DFT results

a single N-for-Ti substitution 4.2 Å deep in the Si-terminated C49-TiSi2(021) slab (axes a < c < b, N relaxes off the site) was studied in rev-vdW-DF2 (remark: this method missed its lab check on pure metals; the real surface would probably be partly covered by its own adatoms), where its formation energy of substitutional N at the Ti site relative to NH3(g) − 3/2 H2(g) and Ti(s) equals 3.41 eV and its ΔE_seg (this site minus the equivalent site at 4.5 Å depth) equals -0.29 eV. Within BEEF-vdW on rescaled rev-vdW-DF2 geometries, B_Mo in MoSi2(10-11) (hexagonal, Si termination, site depth 2.4 Å) (B relaxes off the site) (remark: the same calculation in rev-vdW-DF2 missed its lab check on pure metals; metastable, as the impurity lies lower away from the site) is found to have a formation energy of substitutional B at the Mo site relative to BH3(g) − 3/2 H2(g) and Mo(s) of 2.99 eV. Within rev-vdW-DF2, Ag substituting for one Ni atom at a depth of 0.5 Å in Ni/Si-terminated NiSi(111) (axes b < a < c) (remark: this method missed its lab check on pure metals) is found to have an E_f(Ag_Ni) vs. solid Ag and FM bulk Ni of 0.98 eV and a ΔE_seg (this site minus the equivalent site at 4.0 Å depth) of -1.32 eV. a substitutional Ru atom in the topmost atomic layer of the stepped Mo(321) surface was studied in rev-vdW-DF2 (remark: this method missed its lab check on pure metals), where its substitutional formation energy E_form (Ru supplied by solid ruthenium, Mo removed to solid molybdenum) equals -0.21 eV and its ΔE_seg (this site minus the equivalent site at 4.0 Å depth) equals -0.73 eV.